With DFT (PBEsol), we obtain for MnRuAs2P2 [No. 10] (1/1 superlattice) a magnetic moment per atom of 0.17 μ_B/atom.
With HSE06 hybrid DFT, we obtain for Pt2Co [No. 139] a magnetic moment per atom of 0.88 μ_B/atom.